At the r2SCAN with HSE06 band edges level, a Ca-for-Si substitution in 4H-SiC (Wyckoff site 2a, coordination number 4 with C ligands, mean distance 1.88 Å, optimal growth conditions for this dopant, elemental-referenced chemical potentials -0.63 eV (Ca) and -0.56 eV (Si)) (remark: not converged with the cell's size; not checked against measurements) shows a defect formation energy ΔH<sub>D</sub>,q (q = +1, E<sub>F</sub> = E<sub>V</sub>) of 5.07 eV, a defect formation energy ΔH<sub>D</sub>,q (q = 0, E<sub>F</sub> = E<sub>V</sub>) of 5.84 eV, a defect formation energy ΔH<sub>D</sub>,q (q = -1, E<sub>F</sub> = E<sub>V</sub>) of 7.12 eV, a defect formation energy ΔH<sub>D</sub>,q (q = -2, E<sub>F</sub> = E<sub>V</sub>) of 8.86 eV and a midgap formation energy of 5.55 eV.
According to ωB97M-V//ωB97X-D3(BJ), the gas-phase dissociative ionization e⁻ + MoO2Cl(NEt2) → MoOCl(NEt2)⁺ + O + 2 e⁻ (remark: not checked against measurements) has a 0 K thermochemical threshold energy of 13.63 eV.
At the DD-PBE0 level, interstitial H in amorphous In-Ga-Zn-O with an In:Ga:Zn atomic ratio of 2:3:1 (mean over samples, Fermi level at the conduction band minimum, against ½H<sub>2</sub>) (remark: a learned potential made the glass; not checked against measurements) shows a lowest defect formation energy over all sites, charge state +1 of -0.62 eV and a formation energy of the charge -1 defect at its most stable site, with only hydrides counted in the -1 state of 0.13 eV.
According to CCSD(T)//ωB97X-D3(BJ), the silylation channel of the gas-phase NiCl<sub>2</sub> + SiH<sub>4</sub> reaction leading to Ni(SiH<sub>3</sub>)Cl + HCl (remark: not checked against measurements; the saddle lies below the separated products; a large T1 diagnostic; its basis overbinds saddles with such heavy atoms, so the barrier is probably too low) has a transition-state enthalpy relative to the separated reactants at 298 K for the triplet pathway of 115.4 kJ mol⁻¹.
At the r2SCAN+rVV10 level, the reaction Mo(PhEt)2 → C16H19Mo* + H* (by C-H scission; Mo(PhEt)2 = bis(ethylbenzene)molybdenum) at a full inhibitor layer of ethanol (bound by EtOH → C2H5O* + ½ H2; 5.9 per nm²), less one molecule per cell, on bare (110) face of molybdenum (surface cell area 1.54 nm²) (remark: not checked against measurements; the inhibitors move aside, over an unknown barrier; the reference layer relaxed to a lower form) shows a reaction energy from the separated reactants to the adsorbed products of -0.95 eV.
According to r2SCAN + a Boltzmann size-effect model, B19 MoIr (Pmma) ((101) top surface, current in that plane and perpendicular to [010], single crystal with fully diffuse surfaces) (remark: not checked against measurements; its bulk resistivity comes from a calculation that missed its lab check; the phonons aren't converged) has a ρ(295 K) of a square wire, w = h = 5 nm of 26.2 μΩ·cm, a ρ(295 K) of a square wire, w = h = 10 nm of 18.6 μΩ·cm and a ρ(295 K) of a square wire, w = h = 20 nm of 14.8 μΩ·cm.
At the ωB97M-V/SMD//B3LYP-D4 level, HF attack on a Ge(SiH<sub>3</sub>)<sub>3</sub>-SiH<sub>3</sub> cluster representing SiGe with Ge–Si bond rupture in aqueous medium (adduct-free direct pathway, 1 M etchant, 3 added explicit waters) (remark: this method missed its lab check; ωB97M-V's barriers for Ge and SiGe are far above those from measured etch rates) shows a gas-phase electronic contribution to ΔG‡ at 25 °C of 193.1 kJ mol⁻¹, a contribution of implicit solvation to the free energy of activation at 25 °C of -39.5 kJ mol⁻¹, a ZPE correction to the activation free energy at 25 °C of -2.6 kJ mol⁻¹, a thermal enthalpy term in the activation free energy at 25 °C of 0.3 kJ mol⁻¹ and a -TΔS term in the Gibbs free energy barrier at 25 °C of 51.4 kJ mol⁻¹.
According to r2SCAN+rVV10, a free-standing (100) slab of polar orthorhombic (Pca21) Hf<sub>0.5</sub>Zr<sub>0.5</sub>O<sub>2</sub> with 6 cation layers (polar axis c, Hf and Zr in alternate planes, 1×2 cell, bare, doped with 1 Si for Hf per 51 Å² cell, dopants in the second cation layer at the face with the lower vacuum level before doping) (remark: this method missed its lab check; the doped film is only metastable; includes the doped film's leaving its phase with the dopants in the middle) has a segregation energy relative to the film center (negative = favorable) of 0.097 eV per Si.
At the DFT-HSE06 level, a Sc-for-Al substitution in w-AlN (zero net charge) shows a d(Sc–N) for the 3 closest N atoms of 2.03 Å, a Sc–N bond-stretching force constant (3 nearest N neighbours) of 11.2 eV/Å², a distance between Sc and its 4th closest N neighbour of 2.07 Å and a bond-stretching force constant k between Sc and its 4th closest N atom of 8.5 eV/Å².
At the ωB97M-V/SMD//B3LYP-D4 level, the aqueous cleavage of the Si-Ge bond of SiH(GeH3)(OH)-GeH3 (a cluster model of SiGe) by OH⁻ (3 further explicit waters, etchant at 1 mol/L, associative path) (remark: this method missed its lab check; ωB97M-V's barriers for Ge and SiGe are far above those from measured etch rates) shows a gas-phase electronic contribution to ΔG‡ at 25 °C of 33.7 kJ mol⁻¹, a contribution of implicit solvation to the free energy of activation at 25 °C of 9.8 kJ mol⁻¹, a ZPE correction to the activation free energy at 25 °C of -0.3 kJ mol⁻¹, a thermal enthalpy term in the activation free energy at 25 °C of -4.6 kJ mol⁻¹ and a -TΔS term in the Gibbs free energy barrier at 25 °C of 13.2 kJ mol⁻¹.
At the DD-RSH-CAM level, an Y-for-Al substitution in InAl<sub>7</sub>N<sub>8</sub> (No. 8) (ordered alloy, Wyckoff position 2a, coordinated by 4 N at an average distance of 1.91 Å) shows a luminescence band width at 300 K for capture of an electron by the defect with charge +1 of 0.54 eV.
According to HISS, a Si dangling bond (backed by three Si, a model of the Pb1 centre) near the interface of SiO2 on Si(001) (model 2) (1.1 Å into the Si from interface 2, total charge +1, reaction: Si-H + H in a bond of the channel → bare Si + H2) (remark: one path at one site in one model; an end point may not be fully relaxed; the same calculation in HSE06 missed its lab check) has a reactant-state energy measured from the separated neutral dangling bond, H<sub>2</sub> in vacuum and a hole at the valence band maximum of silicon of -0.59 eV, an energy at the top of the reaction barrier, taking an isolated uncharged dangling bond plus free H<sub>2</sub> plus a hole at the silicon valence-band top as zero of 0.44 eV and an energy of the final configuration relative to an isolated uncharged dangling bond, H<sub>2</sub> in vacuum and a hole at the valence-band maximum of silicon of 0.00 eV.
According to r2SCAN+rVV10, C adatom on free-standing monolayer 2H-WSe<sub>2</sub> has an equilibrium charge state at midgap of 0.00 e.
At the r2SCAN+rVV10 level, the reaction [CHO2]* + Hf(NMe2)4 → NMe2* + [CHO2]Hf(NMe2)3* (Hf(NMe2)4 = tetrakis(dimethylamido)hafnium) at a full inhibitor layer of HCOOH (bound by HCOOH → CHO2* + ½ H2; 7.6 per nm²) on bare Ru(0001) (1.57 nm² cell) (remark: an inhibitor lifts off the surface, over an unknown barrier; includes a rearrangement of the surface) shows a d(Hf–O) of the reacting pair at the TS of 2.13 Å, a d(Hf–N) of the reacting pair at the TS of 2.77 Å and a d(N–Ru) of the reacting pair at the TS of 2.88 Å.
At the scalar-relativistic MP2 level, an isolated As⁰–Ru⁰ atom pair (zero of energy at infinitely separated atoms, lowest electronic state obtained) (remark: not checked against measurements) shows an interatomic potential energy U(r) at r = 0.45 Å of 3060.6 eV, an interatomic potential energy U(r) at r = 0.5 Å of 2195.1 eV, an interatomic potential energy U(r) at r = 0.6 Å of 1158.9 eV, an interatomic potential energy U(r) at r = 0.7 Å of 665.7 eV, an interatomic potential energy U(r) at r = 0.8 Å of 407.0 eV and an interatomic potential energy U(r) at r = 0.9 Å of 255.9 eV.
According to transition-state theory on ωB97M-V//r2SCAN+rVV10, the reaction O-H* + Hf(MeCp)2Me(OMe) → O-Hf(MeCp)2(OMe)* + CH4 (Hf(MeCp)2Me(OMe) = methoxo(methyl)bis(methylcyclopentadienyl)hafnium) at a full inhibitor layer of acetic acid (bound by AcOH + OH* → C2H3O2* + H2O; 3.4 per nm²), less one molecule per cell, on a-SiO<sub>2</sub> slab with 4.1 surface OH per nm² (1.45 nm² supercell, gas pressure 10 Pa) (remark: not checked against measurements; one patch of a glass that a learned potential made; the slab has a lower form; with estimated vibrations) has a log₁₀ of the net reaction rate per surface site (s⁻¹) at 150 °C, side reactions ignored of -2.8, a log₁₀ of the net reaction rate per surface site (s⁻¹) at 250 °C, side reactions ignored of -2.6 and a log₁₀ of the net reaction rate per surface site (s⁻¹) at 350 °C, side reactions ignored of -2.5.